Calculated properties

formula, symmetry, functional, compression modulus [GPa]
Pd6Au5Zn, Immm, DFT (PBEsol), 176